Computed values

TaNb3V4Al4 in Pmm2, +0.5% biaxial strain in the (001) plane by DFT-r2SCAN -> lattice constant a 4.958 Å, lattice constant b 5.156 Å, lattice constant c 7.327 Å, density 6.838 g/cm³, mean distance to the nearest neighbour 2.657 Å, shortest distance from Al to its first shell of neighbours 2.558 Å
orthorhombic Mg1 S1 Se1 Zn1 in Pmm2, 1 GPa by DFT-r2SCAN -> lattice constant a 3.960 Å, lattice constant b 3.995 Å, lattice constant c 5.650 Å, density 3.729 g/cm³, mean distance to the nearest neighbour 2.399 Å, shortest distance from Se to its first shell of neighbours 2.441 Å
tetragonal In1 N3 Sc2 in I4/mmm by DFT-r2SCAN -> lattice constant a 3.223 Å, lattice constant c 13.75 Å, density 5.738 g/cm³, mean distance to the nearest neighbour 2.237 Å, shortest distance from Sc to its first shell of neighbours 2.216 Å, longest distance from Sc to its first shell of neighbours 2.308 Å
rhombohedral Sb2 Se2 Te1 in R-3m, 3 GPa by r2SCAN+D3(BJ) -> lattice constant a 4.052 Å, lattice constant c 28.34 Å, density 6.539 g/cm³, mean distance to the nearest neighbour 2.845 Å, shortest distance from Te to its first shell of neighbours 3.097 Å, longest distance from Te to its first shell of neighbours 3.097 Å [expt.: Sb2 Se2 Te1 (hexagonal, R-3m) at ambient pressure: a = 4.12, c = 29.5 Å (single crystal, approximate, end of single-phase solid solution range)]
InAlS2 in C2 by DFT-PBEsol -> lattice constant a 10.79 Å, lattice constant b 5.806 Å, lattice constant c 7.009 Å, density 3.362 g/cm³, mean distance to the nearest neighbour 2.425 Å, β of the conventional cell 112.1 °
orthorhombic Au5 Nb1 in Cmmm, -1.6% uniaxial strain parallel to [001] by DFT-r2SCAN -> lattice constant a 4.391 Å, lattice constant b 12.21 Å, lattice constant c 3.942 Å, density 16.93 g/cm³, mean distance to the nearest neighbour 2.806 Å, shortest distance from Au to its first shell of neighbours 2.804 Å
monoclinic Ca1 F5 Pd1 in C2/c by DFT-r2SCAN -> lattice constant a 9.208 Å, lattice constant b 6.383 Å, lattice constant c 8.159 Å, density 3.735 g/cm³, mean distance to the nearest neighbour 2.009 Å, β of the conventional cell 116.4 °
rhombohedral Al1 In1 O6 Sn1 Sr1 in R3 by DFT-r2SCAN -> lattice constant a 5.361 Å, lattice constant c 14.68 Å, density 6.056 g/cm³, mean distance to the nearest neighbour 2.022 Å
trigonal Pb1 Te2 Zn1 in P3m1 by r2SCAN+rVV10 -> lattice constant a 4.329 Å, lattice constant c 16.93 Å, density 6.379 g/cm³, mean distance to the nearest neighbour 2.756 Å
triclinic As1 Na2 P1 S4 in P1 by DFT-r2SCAN -> lattice constant a 5.602 Å, lattice constant b 5.764 Å, lattice constant c 6.825 Å, density 2.484 g/cm³, mean distance to the nearest neighbour 2.311 Å, shortest distance from As to its first shell of neighbours 2.176 Å
orthorhombic Al1 As2 Ga2 N1 in Imm2 by DFT-r2SCAN -> lattice constant a 3.705 Å, lattice constant b 3.778 Å, lattice constant c 15.46 Å, density 5.067 g/cm³, mean distance to the nearest neighbour 2.216 Å, shortest distance from Al to its first shell of neighbours 2.018 Å
monoclinic Mo2 Ni6 Ru3 W1 in C2/m, (001) biaxial strain, ε = -1.2% by DFT-r2SCAN -> lattice constant a 9.028 Å, lattice constant b 5.074 Å, lattice constant c 6.424 Å, density 11.65 g/cm³, mean distance to the nearest neighbour 2.535 Å, shortest distance from Ru to its first shell of neighbours 2.537 Å
TiSi3C4 in Amm2, -2% biaxial strain in the (001) plane by DFT-r2SCAN -> lattice constant a 3.070 Å, lattice constant b 6.189 Å, lattice constant c 9.068 Å, density 3.473 g/cm³, mean distance to the nearest neighbour 1.888 Å, shortest distance from C to its first shell of neighbours 1.856 Å
fluorite-type barium bromide in Fm-3m by DFT-HSE06 -> lattice constant a 7.723 Å, density 4.284 g/cm³, mean distance to the nearest neighbour 3.344 Å [expt.: BaBr2 (Pnma): density = 4.79 g/cm³]
monoclinic Cd1 Hg1 S3 Se1 Zn2 in Pm, (001) biaxial strain, ε = +2.4% by DFT-HSE06 -> lattice constant a 6.807 Å, lattice constant b 4.108 Å, lattice constant c 6.888 Å, density 5.335 g/cm³, mean distance to the nearest neighbour 2.442 Å, shortest distance from Cd to its first shell of neighbours 2.572 Å
Al2AsSb in I-42d by DFT-r2SCAN -> lattice constant a 5.933 Å, lattice constant c 11.82 Å, density 4.001 g/cm³, mean distance to the nearest neighbour 2.523 Å, shortest distance from Sb to its first shell of neighbours 2.660 Å, longest distance from Sb to its first shell of neighbours 2.660 Å
rhombohedral As7 B4 Ga3 in R3m by DFT-r2SCAN -> lattice constant a 3.647 Å, lattice constant c 63.52 Å, density 5.290 g/cm³, mean distance to the nearest neighbour 2.164 Å
monoclinic Cu2 Ga2 Se1 Te3 in C2 by DFT-PBEsol -> lattice constant a 13.08 Å, lattice constant b 5.885 Å, lattice constant c 5.880 Å, density 5.961 g/cm³, mean distance to the nearest neighbour 2.466 Å, β of the conventional cell 116.3 °
A15 Ta3Sn, -1.5% uniaxial strain parallel to [111] by DFT-r2SCAN -> lattice constant a 5.295 Å, density 14.80 g/cm³, mean distance to the nearest neighbour 2.725 Å, shortest distance from Sn to its first shell of neighbours 2.952 Å, longest distance from Sn to its first shell of neighbours 2.969 Å [expt.: unstrained Ta3Sn (A15, Pm-3n): a = 5.276 Å]
orthorhombic As1 Nb1 S1 in Immm, -1.5% uniaxial strain parallel to [001] by DFT-PBEsol -> lattice constant a 3.493 Å, lattice constant b 4.980 Å, lattice constant c 11.69 Å, density 6.532 g/cm³, mean distance to the nearest neighbour 2.509 Å, shortest distance from S to its first shell of neighbours 2.540 Å
orthorhombic Hg4 Se2 Te3 Zn1 in Imm2 by DFT-r2SCAN -> lattice constant a 4.459 Å, lattice constant b 4.482 Å, lattice constant c 31.56 Å, density 7.415 g/cm³, mean distance to the nearest neighbour 2.711 Å, shortest distance from Te to its first shell of neighbours 2.660 Å
tetragonal yttrium fluoroselenide in P4/nmm by DFT-r2SCAN -> lattice constant a 3.874 Å, lattice constant c 7.079 Å, density 5.841 g/cm³, mean distance to the nearest neighbour 2.613 Å, mean distance from Se to its 5 nearest neighbours 2.940 Å
rhombohedral Br6 Rb3 Y1 in R-3 by DFT-r2SCAN -> lattice constant a 8.546 Å, lattice constant c 19.57 Å, density 3.319 g/cm³, mean distance to the nearest neighbour 2.990 Å
scheelite-type calcium tungstate, (001) biaxial strain, ε = +0.75% by DFT-r2SCAN -> lattice constant a 5.282 Å, lattice constant c 11.28 Å, density 6.076 g/cm³, mean distance to the nearest neighbour 1.897 Å, shortest distance from O to its first shell of neighbours 1.790 Å, longest distance from O to its first shell of neighbours 1.790 Å [expt.: unstrained CaWO4 (I41/a): density = 6.06 g/cm³ (phosphor); unstrained CaWO4 (scheelite, I41/a): a = 5.24, c = 11.35 Å (powder, XRD)]
CsRbBr2F2 in I4mm, at 3 GPa by DFT-r2SCAN -> lattice constant a 3.996 Å, lattice constant c 19.48 Å, density 4.442 g/cm³, mean distance to the nearest neighbour 2.528 Å, shortest distance from Br to its first shell of neighbours 2.329 Å, longest distance from Br to its first shell of neighbours 2.631 Å
Cs2K2Mg4SbAs3 in I4mm, -0.75% biaxial strain in the (001) plane by DFT-HSE06 -> lattice constant a 6.557 Å, lattice constant c 17.24 Å, density 3.530 g/cm³, mean distance to the nearest neighbour 3.013 Å, shortest distance from Sb to its first shell of neighbours 2.878 Å, longest distance from Sb to its first shell of neighbours 2.878 Å
Ca2IrSi in Amm2 by DFT-r2SCAN -> lattice constant a 4.127 Å, lattice constant b 4.574 Å, lattice constant c 10.23 Å, density 5.168 g/cm³, mean distance to the nearest neighbour 2.664 Å
trigonal magnesium orthosilicate in P-3m1 by DFT-r2SCAN -> lattice constant a 5.939 Å, lattice constant c 4.777 Å, density 3.202 g/cm³, mean distance to the nearest neighbour 1.768 Å, shortest distance from O to its first shell of neighbours 1.615 Å, longest distance from O to its first shell of neighbours 1.654 Å [expt.: Mg2SiO4 (forsterite, Pnma): density = 3.214 g/cm³ (298 K, theoretical, from X-ray diffraction)]
AlSiS in R-3m by r2SCAN+D3(BJ) -> lattice constant a 3.688 Å, lattice constant c 32.45 Å, density 2.271 g/cm³, mean distance to the nearest neighbour 2.321 Å, shortest distance from S to its first shell of neighbours 2.335 Å, longest distance from S to its first shell of neighbours 2.335 Å
cubic TiS2 in Fd-3m by DFT-r2SCAN -> lattice constant a 9.813 Å, density 3.149 g/cm³, mean distance to the nearest neighbour 2.427 Å [expt.: TiS2 (P-3m1): density = 3.21 g/cm³ (polycrystal)]
rhombohedral Pb5 S4 Te1 in R-3m, (11-20) biaxial strain, ε = -2% by DFT-HSE06 -> lattice constant a 4.247 Å, lattice constant c 51.56 Å, density 7.853 g/cm³, mean distance to the nearest neighbour 2.949 Å, shortest distance from Te to its first shell of neighbours 3.161 Å, longest distance from Te to its first shell of neighbours 3.187 Å
orthorhombic Au1 Pd2 Zr1 in Fmmm by DFT-r2SCAN -> lattice constant a 5.740 Å, lattice constant b 5.747 Å, lattice constant c 8.106 Å, density 12.45 g/cm³, mean distance to the nearest neighbour 2.869 Å, mean distance from Au to its 12 nearest neighbours 2.870 Å